Cd4 Mg2 Na1 Te8 Y1 [P-3m1]
functional: r2SCAN+rVV10
modulus of rigidity: 14 GPa
Young's modulus (Y): 37 GPa

Y$_2$GaPb$_5$ [P4/mmm, tetragonal]
functional: r2SCAN
modulus of rigidity: 18 GPa
Young's modulus (Y): 49 GPa

MgScCrS$_4$ [Imma, orthorhombic]
functional: r2SCAN
modulus of rigidity: 31 GPa
Young's modulus (Y): 82 GPa

Rb$_6$MnInO$_6$ [P$\bar{1}$, triclinic]
functional: r2SCAN+U
modulus of rigidity: 14 GPa
Young's modulus (Y): 38 GPa

In$_2$Te$_3$S$_2$ [C2/m, monoclinic]
functional: r2SCAN+rVV10
modulus of rigidity: 10 GPa
Young's modulus (Y): 26 GPa

yttrium oxytelluride [P$\bar{3}$m1, trigonal]
functional: r2SCAN
modulus of rigidity: 62 GPa
Young's modulus (Y): 154 GPa

CaMg(O$_2$)$_2$ [R$\bar{3}$, rhombohedral]
functional: r2SCAN+rVV10
modulus of rigidity: 52 GPa
Young's modulus (Y): 135 GPa

Cu$_5$(AsO$_4$)$_3$ [C2/c, monoclinic]
functional: r2SCAN+U
modulus of rigidity: 37 GPa
Young's modulus (Y): 98 GPa

CsIn$_2$SbAs [Pmmn, orthorhombic]
functional: PBEsol
modulus of rigidity: 10 GPa
Young's modulus (Y): 25 GPa

Si$_3$Se$_2$S$_4$ [Fdd2, orthorhombic]
functional: r2SCAN+rVV10
modulus of rigidity: 17 GPa
Young's modulus (Y): 41 GPa

ScIr3B [Pm-3m]
functional: r2SCAN
modulus of rigidity: 131 GPa
Young's modulus (Y): 337 GPa

SrCaHgSn [P4/nmm, tetragonal]
functional: r2SCAN
modulus of rigidity: 28 GPa
Young's modulus (Y): 68 GPa

NaY$_2$Hf$_4$C$_2$N$_5$ [R$\bar{3}$m, rhombohedral]
functional: r2SCAN
modulus of rigidity: 112 GPa
Young's modulus (Y): 274 GPa

IrTe2 [P-3m1]
functional: r2SCAN+D4
modulus of rigidity: 25 GPa
Young's modulus (Y): 67 GPa

Sn$_{13}$Te$_{10}$S$_3$ [R3, rhombohedral]
functional: r2SCAN+rVV10
modulus of rigidity: 21 GPa
Young's modulus (Y): 51 GPa

Sr4Re6O19 [I23]
functional: r2SCAN
modulus of rigidity: 44 GPa
Young's modulus (Y): 119 GPa

YMg4Zr3 [Im-3m]
functional: r2SCAN
modulus of rigidity: 31 GPa
Young's modulus (Y): 80 GPa

HfVO$_3$ [Pnma, orthorhombic]
functional: r2SCAN+U
modulus of rigidity: 72 GPa
Young's modulus (Y): 185 GPa

CsInP [C2/m]
functional: r2SCAN
modulus of rigidity: 18 GPa
Young's modulus (Y): 44 GPa

MgNi$_4$H$_4$ [I4/m, tetragonal]
functional: PBEsol
modulus of rigidity: 62 GPa
Young's modulus (Y): 162 GPa

Cu2TiTe3 [Imm2]
functional: r2SCAN+rVV10
modulus of rigidity: 19 GPa
Young's modulus (Y): 47 GPa

BiCuO$_2$ [C2/c, monoclinic]
functional: r2SCAN+U
modulus of rigidity: 13 GPa
Young's modulus (Y): 34 GPa

BaSr2AlP3 [Cmce]
functional: r2SCAN+rVV10
modulus of rigidity: 18 GPa
Young's modulus (Y): 48 GPa

Ti$_4$SiAs$_3$ [P$\bar{6}$m2, hexagonal]
functional: r2SCAN
modulus of rigidity: 73 GPa
Young's modulus (Y): 183 GPa